{"compound": "molybdenum", "space_group": "Im-3m", "system": "W-H pair (W on Mo's site and interstitial H), supercell of 108 sites, pair distance 3.62 Å, 1 shared host neighbour, H with 4 neighbouring Mo", "method": "PBEsol on rescaled r2SCAN geometries", "remark": "not checked against measurements", "E_bind (> 0 attractive, < 0 repulsive) [eV]": -0.002}
{"compound": "one N atom on free-standing graphene with a Stone-Thrower-Wales defect", "method": "RPBE-D3(0) on r2SCAN+rVV10 geometries", "remark": "barely checked against measurements", "E_ads at the preferred site (vs. isolated atom, > 0 if bound) [eV]": 3.33}